Within r2SCAN+rVV10, the Co-Al-Ga compound Co6Al3Ga5 (space group No. 6) (remark: doubtful: it includes the strain energy of another functional's geometry) is found to have an energy of mixing ΔE_mix (reference states: Co3Ga4 and Co3Al4, both in space group R-3m) of -8.351 meV per atom.